Calculated properties

* ZrSr3O5 in Pnma: DFT-r2SCAN density ρ 4.97 g/cm3, energy relative to competing phases 75 meV/atom, cohesive energy per atom 6.05 eV per atom
* CrP2N4 in P2/c: r2SCAN+rVV10 density ρ 2.71 g/cm3, cohesive energy per atom 4.76 eV per atom
* Mn3GeC in I4/mcm: DFT-r2SCAN density ρ 7.12 g/cm3, energy relative to competing phases 37 meV/atom, cohesive energy per atom 4.35 eV per atom, DOS at the Fermi level 0.31 per eV per atom
* AlHfBa in Pmmm: DFT-r2SCAN density ρ 5.49 g/cm3, energy relative to competing phases 76 meV/atom, cohesive energy per atom 4.24 eV per atom, DOS at the Fermi level 0.56 per eV per atom
* RuW2C in P6_3/mmc: DFT-r2SCAN density ρ 15.77 g/cm3, energy relative to competing phases 84 meV/atom, cohesive energy per atom 7.48 eV per atom, DOS at the Fermi level 0.43 per eV per atom
* Ti4Cu8Al3Sb in Pm-3m: DFT-r2SCAN density ρ 6.77 g/cm3, energy relative to competing phases 96 meV/atom, cohesive energy per atom 4.19 eV per atom, DOS at the Fermi level 0.49 per eV per atom
* Ni4CoGeTe2 in R-3m: DFT-r2SCAN density ρ 8.56 g/cm3, energy relative to competing phases 80 meV/atom, cohesive energy per atom 4.11 eV per atom, DOS at the Fermi level 0.52 per eV per atom
* InHg2AgTe4 in P-42m: r2SCAN+rVV10 density ρ 6.91 g/cm3, energy relative to competing phases 5 meV/atom, cohesive energy per atom 2.40 eV per atom, DOS at the Fermi level 0.00 per eV per atom
* MgSi2Se5 in C2/m: r2SCAN+rVV10 density ρ 3.85 g/cm3, energy relative to competing phases 30 meV/atom, cohesive energy per atom 3.85 eV per atom
* NiAuO5N in Pbca: r2SCAN+rVV10 density ρ 6.06 g/cm3, energy relative to competing phases 43 meV/atom, cohesive energy per atom 3.97 eV per atom
* OsScTl4O4F4 in Cmmm: r2SCAN+rVV10 density ρ 8.54 g/cm3, energy relative to competing phases 69 meV/atom, cohesive energy per atom 4.67 eV per atom
* FeCoSr4N4 in P2_1/m: DFT-r2SCAN density ρ 4.62 g/cm3, energy relative to competing phases 42 meV/atom, cohesive energy per atom 4.27 eV per atom
* MnV5Nb2SiB4 in P4cc: DFT-r2SCAN density ρ 6.49 g/cm3, energy relative to competing phases 66 meV/atom, cohesive energy per atom 5.99 eV per atom, DOS at the Fermi level 0.37 per eV per atom
* Nb2Cu3N3S in Pc: r2SCAN+rVV10 density ρ 6.75 g/cm3, energy relative to competing phases 168 meV/atom, cohesive energy per atom 5.40 eV per atom
* TiInC in P3m1: DFT-r2SCAN density ρ 6.57 g/cm3, energy relative to competing phases 380 meV/atom, cohesive energy per atom 5.17 eV per atom, DOS at the Fermi level 0.54 per eV per atom
* ReUO6 in P-3: DFT-r2SCAN density ρ 7.51 g/cm3, energy relative to competing phases 33 meV/atom, cohesive energy per atom 6.23 eV per atom, DOS at the Fermi level 0.12 per eV per atom
* Cu2La2O5 in Pnma: r2SCAN+U density ρ 5.53 g/cm3, energy relative to competing phases 47 meV/atom
* Mn2Fe4O15P3 in C2/c: r2SCAN+U density ρ 4.08 g/cm3, energy relative to competing phases 30 meV/atom
* W3Mo4Co in Im-3m: DFT-r2SCAN density ρ 13.48 g/cm3, energy relative to competing phases 98 meV/atom, cohesive energy per atom 6.30 eV per atom, DOS at the Fermi level 0.59 per eV per atom
* IrSiO4 in P1: DFT-r2SCAN density ρ 6.74 g/cm3, energy relative to competing phases 135 meV/atom, cohesive energy per atom 5.71 eV per atom, DOS at the Fermi level 0.22 per eV per atom
* AlPdMn in P6_3/mmc: DFT-r2SCAN density ρ 7.04 g/cm3, energy relative to competing phases 8 meV/atom, cohesive energy per atom 4.25 eV per atom, DOS at the Fermi level 0.33 per eV per atom
* MoSnHfTe6 in P1: r2SCAN+rVV10 density ρ 7.10 g/cm3, energy relative to competing phases 34 meV/atom, DOS at the Fermi level 0.17 per eV per atom
* Ba2MnO6H6 in P2_1/c: r2SCAN+U density ρ 4.35 g/cm3, energy relative to competing phases -20 meV/atom
* Rb2NH2Cl in Cmcm: r2SCAN+rVV10 density ρ 3.19 g/cm3, energy relative to competing phases -2 meV/atom, cohesive energy per atom 3.13 eV per atom